First-principles data

formula & symmetry & system & method & remark & core-level Cu 2p binding-energy shift (relative to the perfect crystal) [eV] & initial-state part of the Cu 2p shift (relative to the perfect crystal) [eV] & final-state (screening) part of the Cu 2p shift (relative to the perfect crystal) [eV] \\
\hline
Cu2O & Pn-3m & vacancy of O, charge 0, atom: Cu with 1 O at 1.94 Å and 3 Cu at 2.43 to 2.44 Å, 1.5 Å from the defect & r2SCAN ΔSCF & such values missed their lab check, which had only other elements & -0.07 & -0.09 & 0.02 \\